hexagonal intermetallic LaAu$_4$Sn in P6/mmm, No. 191; DFT (LDA) (remark: doubtful: it includes the strain energy of another functional's geometry); formation energy -0.4 eV/atom
tetragonal Mg$_2$Zn$_3$O$_5$ (magnesium zinc oxide) in I$\bar{4}$m2, No. 119; DFT (r2SCAN); formation energy -2.2 eV/atom
tetragonal LaYH$_4$ (lanthanum yttrium hydride) in P4/mmm, No. 123, 1 + 1 superlattice; DFT (r2SCAN); formation energy -0.8 eV/atom
tetragonal CCaCuN in P4/nmm, No. 129; DFT (r2SCAN); formation energy -0.4 eV/atom
tetragonal K$_4$SSe in P4/mmm, No. 123; DFT (r2SCAN); formation energy -1.3 eV/atom
SrBaO2 in I41/amd; SOGGA11; formation energy -2.1 eV/atom
rhombohedral MgGa$_2$Te$_4$ (magnesium gallium telluride) in R$\bar{3}$m, No. 166; r²SCAN+D3(BJ); formation energy -0.6 eV/atom
tetragonal intermetallic V$_3$Mo$_5$ in P4/mmm, No. 123; DFT (LDA) (remark: doubtful: it includes the strain energy of another functional's geometry); formation energy -0.1 eV/atom